First-principles data

tetragonal RuNi$_2$Si$_6$ (I4/mmm) | PET-OMat-S (machine-learned potential) | lowest q = 0 optical phonon frequency ν$_{opt}$ (minus sign if imaginary) 96.38 1/cm
orthorhombic Si$_9$C (Imm2) | MACE-MPA-0 (machine-learned potential) | lowest q = 0 optical phonon frequency ν$_{opt}$ (minus sign if imaginary) 108.8 1/cm
InGa5Se4S2 (Cm) | PET-OMat-S+D3(BJ) (machine-learned potential) | lowest q = 0 optical phonon frequency ν$_{opt}$ (minus sign if imaginary) 50.47 1/cm
hexagonal RhCu (P$\bar{6}$m2) | GGA-PBE | lowest q = 0 optical phonon frequency ν$_{opt}$ (minus sign if imaginary) 107.7 1/cm